Crystal	Case	Method	Remark	Lowest-formation-energy charge state at the VBM of monoclinic HfO$_2$ [e]	Stable charge state for a Fermi level at the conduction band bottom of monoclinic HfO$_2$ [e]
interstitial H near the interface of monoclinic HfO2(001) on amorphous SiO2	4.4 Å into the amorphous SiO2 from interface 2, bonded to 1 O at charge +1, bonded to 1 Si at charge -1	TASK	one site in one model; shallow levels aren't counted; its depth differs with its charge	1	-1